Simulation summary

r2SCAN+rVV10 predicts that the CaF₂(110)/NiF₂(100) interface has a work of separation of 0.661 J/m², a shortest distance across of 1.88 Å and an interface dipole of -1.48 eV. r2SCAN+rVV10 predicts that the Ge(110)/RbLaO₂(101̄4) interface has a work of separation of 0.683 J/m², a shortest distance across of 1.77 Å and an interface dipole of 1.98 eV.